At the RPBE ΔSCF on r2SCAN+rVV10 geometries level, a surface Ru atom (bonded to 6 Al and 4 Ru, and to 2 C of the adsorbate; 0.1 Å above the adsorbate-free surface's top heavy atom; one of 2 alike) beside intact adsorbed pyrrole on bare (110) face of RuAl (surface concentration Γ = 1.00 nm⁻²) (remark: its lab check passed, but had no case like this) shows a ΔBE(Ru 3d5/2) vs. the substrate peak of 0.25 eV.